DFT results

Ni2Pt6W (C2/m, #12) by r2SCAN -> imaginary part of the interband dielectric function at 0.5 eV 139, imaginary part of the interband dielectric function at 0.75 eV 107, imaginary part of the interband dielectric function at 1 eV 84, imaginary part of the interband dielectric function at 1.25 eV 57, imaginary part of the interband dielectric function at 1.5 eV 48, imaginary part of the interband dielectric function at 2 eV 35
CrNa2Pa2Se6 (P-1, #2) by r2SCAN+rVV10 -> effective mass mn* for electrons 8° away from [10−1] 4.5 m₀, effective mass mn* for electrons 11° away from [111] 11 m₀, effective mass mn* for electrons 24° away from [1−11] 16 m₀
Sr2AgAu6Ga (C2/m) by r2SCAN -> strontium electric field gradient (Vzz) 0.98 ×10²¹ V/m², EFG asymmetry parameter η at the Sr site 0.17, magnitude of e²qQ/h at the Sr site 7.23 MHz, highest-frequency Sr NQR line 1.20 MHz, silver electric field gradient (Vzz) -12.5 ×10²¹ V/m², EFG asymmetry parameter η at the Ag site 0.38
SrCu4Ag (Cmmm) by r2SCAN -> imaginary part of the interband dielectric function at 3 eV 6.3, imaginary part of the interband dielectric function at 5 eV 3.8
ScPt2In (P4/mmm) by r2SCAN -> imaginary part of the interband dielectric function at 3 eV 15, imaginary part of the interband dielectric function at 5 eV 9.4
ClI4Pa (I4/m, #87) by r2SCAN+rVV10 -> chlorine electric field gradient (Vzz) 8.67 ×10²¹ V/m², EFG asymmetry parameter η at the Cl site 0.00, magnitude of e²qQ/h at the Cl site 17.1 MHz, highest-frequency Cl NQR line 8.56 MHz
AsBeK (P-6m2, #187) by r2SCAN -> shear modulus 33.1 GPa, E-modulus 78.9 GPa, Poisson's ratio 0.19, density 3.01 g cm⁻³, bulk modulus B 40.5 GPa, universal elastic anisotropy (AU) 1.3
Ga2Sr3 (I4/mmm, #139) by r2SCAN+rVV10 -> ρλ product along the least favorable axis 65.1 ×10⁻¹⁶ Ω m²
Ca3Ag3Au2 (P-62m) by r2SCAN -> 3d-projected local density of states at the Fermi level per eV per calcium atom 0.30, 4d-projected local density of states at the Fermi level per eV per silver atom 0.026, 5d-projected local density of states at the Fermi level per eV per gold atom 0.035
AuTaZr (P4/nmm, #129) by r2SCAN -> ρλ product along the least favorable axis 20.9 ×10⁻¹⁶ Ω m²
Pd2PtAg2Au2 (C2/m) by r2SCAN -> imaginary part of the interband dielectric function at 0.5 eV 90, imaginary part of the interband dielectric function at 0.75 eV 53, imaginary part of the interband dielectric function at 1 eV 41, imaginary part of the interband dielectric function at 1.25 eV 38, imaginary part of the interband dielectric function at 1.5 eV 30, imaginary part of the interband dielectric function at 2 eV 17
Ni2Rh (Immm, #71) by r2SCAN -> atomic volume 11.8 Å3/atom
Er3Na4Se8Tm (R-3m, #166) by r2SCAN+rVV10 shifted to the HSE06 gap -> ordinary-ray index of refraction at a wavelength of 589 nm 2.57, refractive index at 589 nm for light polarized along c 2.39
AuGa4NiY2 (Amm2, #38) by r2SCAN -> mean Bader charge on yttrium atoms 1.65 e, mean Bader charge on nickel atoms -0.77 e, mean Bader charge on gold atoms -1.48 e, mean Bader charge on gallium atoms -0.26 e
ClF2Li3 (Immm, #71) by r2SCAN -> 3p-projected electron count per Cl site in the occupied bands 5.7, barycentre of the filled part of the Cl 3p band referenced to the valence band edge Ev -1.14 eV, 2p-projected electron count per F site in the occupied bands 5.8, barycentre of the filled part of the F 2p band referenced to the valence band edge Ev -3.09 eV
Ba8NiAu3 (C222) by r2SCAN (remark: metallic, and in good metals electrons carry most of the heat) -> Pugh's ratio B/G 1.86, longitudinal elastic wave velocity (vl) 2.19 km s⁻¹, shear wave velocity 1.22 km s⁻¹, mean sound speed 1.36 km s⁻¹, Debye temperature (ΘD) 111 K, minimum lattice thermal conductivity 0.19 W/(m K)
Br8Mg2NaRb3 (P-3m1, #164) by r2SCAN+rVV10 -> average electron effective mass 0.37 m₀
strontium pyrotantalate (Sr2Ta2O7) (Cmc21, #36) by r2SCAN -> mean Bader basin volume V_Bader of Sr 16.7 Å^3, mean Bader basin volume V_Bader of Ta 9.1 Å^3, mean Bader basin volume V_Bader of O 14.6 Å^3
Ag6InZn2 (C2/c, #15) by r2SCAN -> mean Bader basin volume V_Bader of Ag 18.1 Å^3, mean Bader basin volume V_Bader of Zn 13.8 Å^3, mean Bader basin volume V_Bader of In 18.7 Å^3
NdRhSi2 (Cmcm, #63) by r2SCAN -> unscreened free-carrier plasma energy ħω_p 4.92 eV, lowest unscreened intraband plasma energy over electric-field directions 2.99 eV, lowest plasmon energy ħω_pl 16.29 eV, opaque-surface solar absorptance α_sol 44 %, visible transmittance T_vis at a film thickness of 10 nm 32 %, width of the hyperbolic frequency range 0.00 eV
I4InTlZn (P21/m, #11) by r2SCAN+rVV10 -> 6s-projected electron count per Tl site in the occupied bands 2.0, barycentre of the filled part of the Tl 6s band referenced to the valence band edge Ev -4.27 eV, 6p-projected electron count per Tl site in the occupied bands 1.0, 3d-projected electron count per Zn site in the occupied bands 10, barycentre of the filled part of the Zn 3d band referenced to the valence band edge Ev -6.56 eV, 5s-projected electron count per In site in the occupied bands 2.0
Rb2Pb2Te3 (C2/c) by r2SCAN+rVV10 -> 4p-projected electron count per Rb site in the occupied bands 6.0, barycentre of the filled part of the Rb 4p band referenced to the valence band edge Ev -11.72 eV, 6s-projected electron count per Pb site in the occupied bands 1.9, barycentre of the filled part of the Pb 6s band referenced to the valence band edge Ev -7.89 eV, 6p-projected electron count per Pb site in the occupied bands 1.9, 5s-projected electron count per Te site in the occupied bands 1.8
NbO12P3Zr (R3c, #161) by r2SCAN -> 2p-projected electron count per O site in the occupied bands 5.0, barycentre of the filled part of the O 2p band referenced to the valence band edge Ev -2.79 eV
H10N3O2PS (P-1, #2) by r2SCAN+rVV10 -> m*_DOS (electrons) 0.46 m₀, effective conduction band density of states (300 K) 7.9e+18 cm⁻³, splitting between the lowest and second-lowest conduction bands 1.25 eV, mh* 5.9 m₀, hole DOS effective mass 5.4 m₀, effective density of states in the valence band at 300 K 3.1e+20 cm⁻³
Bi3CuTi5 (P63/mcm, #193) by r2SCAN -> spectral position of the reflectivity minimum 420 nm, reflectivity at the dip 40 %
CuZnAs2O7 (P21/c) by HSE06 -> maximum magnitude of the atomic-sphere moment μ(Cu) 0.78 μ_B
MnRh2Ir5 (I4/mmm) by r2SCAN -> g(EF) 0.98 per eV per atom
AgAu2Y3 (P4/mmm, #123) by r2SCAN (remark: metallic, and in good metals electrons carry most of the heat) -> κel at 300 K from the Wiedemann–Franz relation 29 W/(m K), Pugh's ratio B/G 2.64, longitudinal elastic wave velocity (vl) 3.78 km s⁻¹, shear wave velocity 1.90 km s⁻¹, mean sound speed 2.13 km s⁻¹, Debye temperature (ΘD) 222 K, minimum lattice thermal conductivity 0.52 W/(m K)
CuNa2O2 (Immm, #71) by r2SCAN -> E_above_hull 25 meV atom⁻¹, atomization energy per atom 3.57 eV per atom, density 3.64 g cm⁻³
AuOScY2 (P4/mmm, #123) by r2SCAN -> theoretical band gap 0.00 eV
IrPtTaV (Pmmm, #47) by r2SCAN -> 5d-projected local density of states at the Fermi level per eV per tantalum atom 0.50, 3d-projected local density of states at the Fermi level per eV per vanadium atom 0.93, 5d-projected local density of states at the Fermi level per eV per iridium atom 0.24, 5d-projected local density of states at the Fermi level per eV per platinum atom 0.16
Bi2MgZr6 (P-62m, #189) by r2SCAN -> bandgap calculated with spin–orbit coupling (SOC) 0.00 eV